Computed values

AsBeGeP (Cc) | AMSET (on r²SCAN's bands) | mobility of electrons in the cell: 650.3 cm²/(V s) | mobility of holes in the cell: 626.3 cm²/(V s)
Ruddlesden-Popper Al<sub>2</sub>O<sub>7</sub>Sm<sub>2</sub>Sr | AMSET (on r²SCAN's bands) | mobility of electrons in the cell: 43.1 cm²/(V s) | mobility of holes in the cell: 13.3 cm²/(V s)
TiGeO3 (R-3) | AMSET (on r²SCAN+U's bands) | mobility of electrons in the cell: 17.6 cm²/(V s) | mobility of holes in the cell: 113.5 cm²/(V s)
HgTe<sub>4</sub>Zn<sub>3</sub> (Pmn2<sub>1</sub>) | AMSET (on r²SCAN's bands) | mobility of electrons in the cell: 700.5 cm²/(V s) | mobility of holes in the cell: 57.8 cm²/(V s)
Ag4(SO4)Te (P213) | AMSET (on r²SCAN's bands) | mobility of electrons in the cell: 51.5 cm²/(V s) | mobility of holes in the cell: 1.6 cm²/(V s)
antifluorite GeMg<sub>2</sub>, light: 638, lifetime: 1, gap: G0W0, bands: semilocal | AMSET (on r²SCAN's bands) | mobility of electrons in the cell: 320.7 cm²/(V s) | mobility of holes in the cell: 132.9 cm²/(V s)
SnSr<sub>2</sub> (Fm-3m), light: 638, lifetime: 1, gap: HSE06, bands: semilocal | AMSET (on r²SCAN's bands) | mobility of electrons in the cell: 36.7 cm²/(V s) | mobility of holes in the cell: 10.7 cm²/(V s)
Mo<sub>3</sub>Se<sub>8</sub>W (P-6m2) | AMSET (on r²SCAN's bands) | mobility of electrons in the cell: 1132.8 cm²/(V s) | mobility of holes in the cell: 375.4 cm²/(V s)
rock-salt GaN (Fm-3m) | AMSET (on r²SCAN's bands) | mobility of electrons in the cell: 662.7 cm²/(V s) | mobility of holes in the cell: 114.0 cm²/(V s)
Ga3AlP4 (I-42m) | AMSET (on r²SCAN's bands) | mobility of electrons in the cell: 422.5 cm²/(V s) | mobility of holes in the cell: 215.4 cm²/(V s)
stannite CuInSe<sub>4</sub>Zn<sub>2</sub> | AMSET (on r²SCAN's bands) | mobility of electrons in the cell: 983.6 cm²/(V s) | mobility of holes in the cell: 41.2 cm²/(V s)
tetragonal BeCdSn2P4 (I-4) | AMSET (on r²SCAN's bands) | mobility of electrons in the cell: 618.4 cm²/(V s) | mobility of holes in the cell: 296.2 cm²/(V s)